Calculated properties

crystal, symmetry, case, theory, remark, result
tetragonal ordered Hf0.5Ti0.5N, "P4/mmm, #123", "+3% biaxial strain in the (001) plane, other dimensions held", GGA-PBEsol, -, mean distance to the nearest neighbour 2.181 Å; shortest distance from Ti to its first shell of neighbours 2.181 Å; longest distance from Ti to its first shell of neighbours 2.255 Å
orthorhombic CuIn2, "Cmmm, #65", -, PET-MAD-S 1.6 (machine-learned potential), -, volume 21 Å³ per atom
monoclinic VCuI2F, "P2/m, #10", -, LAK, doubtful: it includes the strain energy of another functional's geometry, formation energy -1.2 eV per atom
trigonal Sc3Al2BN6, "P3m1, #156", on the lattice of Ga3Al2BN6, GGA-PBE, -, electron effective mass 1.04 electron masses